Simulation summary

adsorbate-free Cu(111), Br atom (bonded to Hf, and to 2 Cu of the surface; one of 2 alike) of intact adsorbed HfBr4, coverage 1.14 per nm² by r2SCAN+rVV10 → bromine–hafnium bond length 2.62 Å, minimum adsorbate–substrate bond length d(Br–Cu) 2.79 Å, maximum Br–Cu bond distance to the substrate 2.87 Å, z − z(top heavy atom of the adsorbate-free surface) 2.5 Å